tetragonal Au₂PdSn (space group P4/mmm) was studied in r²SCAN, where its calculated band-gap energy (incl. SOC) equals 0.00 eV.

tetragonal Ni₅InP (space group P4/mmm) was studied in HSE, where its calculated band-gap energy (incl. SOC) equals 0.00 eV.

Within r2SCAN+rVV10, Y5CTe5 (space group C2/m) is found to have a calculated band-gap energy (incl. SOC) of 0.00 eV.

Within r2SCAN+rVV10, monoclinic KTl₂UTe₄ (space group P2/m) is found to have a calculated band-gap energy (incl. SOC) of 0.00 eV.

Within r²SCAN, NbV2Sn (space group P4/mmm) is found to have a calculated band-gap energy (incl. SOC) of 0.00 eV.

Au2GaGe (space group R3m) was studied in r²SCAN, where its calculated band-gap energy (incl. SOC) equals 0.00 eV.

Within r²SCAN, Sc6BiP2Se3 (space group C2/m) is found to have a calculated band-gap energy (incl. SOC) of 0.00 eV.

Within r²SCAN, rhombohedral BaIrPd₂Ga₄ (space group R3̄m) is found to have a calculated band-gap energy (incl. SOC) of 0.00 eV.

Within HSE, CuSb2S4 (space group Fd-3m) is found to have a calculated band-gap energy (incl. SOC) of 0.00 eV.

BaIn2Sn9 (space group R-3m) was studied in r²SCAN, where its calculated band-gap energy (incl. SOC) equals 0.00 eV.

hexagonal Y₃RhPtIn₃Ge (space group P6̄) was studied in r²SCAN, where its calculated band-gap energy (incl. SOC) equals 0.00 eV.

Within r²SCAN, tetragonal TiPd₂Pt (space group P4/mmm) is found to have a calculated band-gap energy (incl. SOC) of 0.00 eV.